formula & system & functional & remark & infrared intensity I$_{⊥}$ (per cell, field perpendicular to the surface plane) [km/mol] \\
\hline
amorphous SiO2 with 4.1 OH per nm² & band of the bend of OH bonded to Si (mixed with the rock of CH3 bonded to N; 2 modes per cell) at the reacting site after the step O-H* + O-Hf(C5H5)(NMe2)2* → (O)2Hf(C5H5)(NMe2)* + HNMe2 (earlier: HfCp(NMe2)3 binds at O-H and loses NMe2 as HNMe2), 1.5 nm² cell & DFT-PBEsol & not checked against measurements; one small patch, and a learned potential made the glass; the product may have lower forms & 48 \\
(0001) face of beta-Si$_{3}$N$_{4}$ carrying 6.0 NH$_{2}$ sites and 6.0 NH sites per nm² & band of the antisymmetric N-H stretch of hydrogen-bonded NH2 bonded to Si (the higher in wavenumber of 2 such; one mode per cell) at the reacting site after the step N-MoF5* + N2H4 → N-MoF4(NHNH2)* + HF (earlier: MoF6 binds at N-H and loses F as HF; one surface proton had also moved), 1.5 nm² cell & r2SCAN+rVV10 & not checked against measurements; the product may have lower forms & 4.6 \\
otherwise H-covered Si(001)-2×1 & band of the Ge-H stretch of GeH bonded to Ge and two Si (one mode per cell) at the reacting site after the step NH3(g) → NH2* + H* (at the two atoms of one dimer (bare Ge and bare Ge)), 2.4 nm² cell & rev-vdW-DF2 & not checked against measurements; the product may have lower forms & 22 \\